{"compound": "atomic O adsorbed on amorphous SiO2 with 4.1 Si-CH3 per nm²", "system": "coverage 0.69 per nm²", "method": "ωB97M-V//r²SCAN+rVV10", "remark": "not checked against measurements; one small patch, and a learned potential made the glass; at best metastable, as a reacted form is lower in r2SCAN+rVV10; a bond of the surface opens", "adsorption energy (negative if bound) [eV]": -1.60, "E_ad referenced to 0.5 O2 [eV]": 1.08}